| compound | case | theory | remark | r(Co–O) for the bond formed, product structure [Å] |
|---|---|---|---|---|
| Cu2O(100) surface bearing 5.6 bridging OH groups per nm², representing the native oxide of copper | reaction O-H* + CoCp2 → O-Co(C5H5)* + CpH (CoCp2 = bis(cyclopentadienyl)cobalt), 1.43 nm² periodic slab model | r²SCAN+rVV10 | its electronic state is in doubt | 1.84 |